Simulation summary

Ag2Ba2PSb (space group P-6m2, No. 187) was studied in SevenNet-0 (machine-learned potential), where its lowest optical-branch frequency at the BZ center (negative for an imaginary mode) equals 48.85 cm⁻¹.

Within MACE-MPA-0 (machine-learned potential), Al2MnLa (space group P4/mmm, No. 123) is found to have a lowest optical-branch frequency at the BZ center (negative for an imaginary mode) of 100.3 cm⁻¹.

Within PET-OMat-S (machine-learned potential), hexagonal close-packed osmium (+2.25% biaxial (0001) strain at constant perpendicular cell length) is found to have a lowest optical-branch frequency at the BZ center (negative for an imaginary mode) of 151.3 cm⁻¹.

Ga4PAs2Sb (space group Pmm2) was studied in r2SCAN, where its lowest optical-branch frequency at the BZ center (negative for an imaginary mode) equals 62.93 cm⁻¹.